First-principles data

| Compound | Space group | Method | Remark | Result |
|---|---|---|---|---|
| LiGaGe-type LiBeSb | P6₃mc | r²SCAN for the defects, against the other code's G0W0 band edges | relaxed again to a volume 9% larger than its try's | p-type doping limit above the G0W0 VBM -0.73 eV; n-type doping limit below the G0W0 CBM 1.10 eV |
| scandium iridium boride ScIr₃B | Pm3̄m | r2SCAN | - | net magnetization 0.00 μB/atom |
| intermetallic SmMgPt | P6̄2m | r2SCAN | - | B_0 87 GPa |
| CaGe₄O₉ | C2 | HSE06 | - | calculated energy band gap 5.17 eV |